Computed values

Q: What does rev-vdW-DF2 give for Nb in place of one Si atom 0.4 Å below the Si-terminated TaSi2(10-12) surface?
A: The height of Nb relative to the top atomic plane of the clean surface is -0.06 Å, the Nb off-centering distance is 0.40 Å, the nearest-neighbor Nb–Si distance is 2.60 Å, the nearest-neighbor Nb–Ta distance is 2.76 Å, the net Bader charge of Nb is 0.41 e and the maximum host-atom displacement Δr_max is 0.28 Å.